[r²SCAN+rVV10] Al4 Co1 Ir1 Rh2(11-20) surface [R-3m, No. 166], 6.2 Å film: work function = 5.0 eV
[r2SCAN] La3 N6 Ti2(101) surface [I4/mmm, No. 139], 11.6 Å film: work function = 4.2 eV
[HISS] S3 Sr2 Y1(10-10) surface [P-3m1, No. 164], 10.5 Å film: work function = 3.3 eV
[r2SCAN] Tb2BiO2 [I4/mmm], (101) surface, 3.7 Å film (remark: doubtful): work function = 3.6 eV
[HSE06] Ir2 Mo1(100) surface [Pnma, No. 62], 4.8 Å film: work function = 5.0 eV
[r2SCAN] Mo1 O6 Rb1 Te1(11-20) surface [P312, No. 149], 8.0 Å film: work function = 7.6 eV
[r²SCAN+SOC] Mo1 Rh4 Zr5(110) surface [P4/mmm, No. 123], 9.3 Å film: work function = 3.9 eV
[HSE12] Cu2 Pt1 Rh1(11-20) surface [R3m, No. 160], 6.6 Å film: work function = 4.6 eV
[LDA] Ir1 Rh2 Zn1(100) surface [I4/mmm, No. 139], 5.7 Å film: work function = 5.5 eV
[vdW-DF2] Nb2 Ru1(11-20) surface [P-3m1, No. 164], 9.0 Å film: work function = 4.2 eV
[HSE06] Co3 Pd1(100) surface [I4/mmm, No. 139], 3.6 Å film (remark: doubtful: the run may have ended in a false, metastable or unconverged electronic or spin state): work function = 4.5 eV
[HSE06] La2CrAl3 [P63/mmc], (10-10) surface, 4.9 Å film: work function = 2.9 eV
[r2SCAN] Ba1 Ga2 Ni1(001) surface [Cmcm, No. 63], 10.6 Å film: work function = 3.2 eV
[MVS] Al1 Ni4(001) surface [I4/m, No. 87], 7.1 Å film: work function = 4.9 eV
[PBEsol] Ba3LaO4 [C2/m], (010) surface, 9.4 Å film: work function = 2.4 eV
[r2SCAN] Co2 Ni3 Pt2(001) surface [I4/mmm, No. 139], 12.2 Å film: work function = 5.6 eV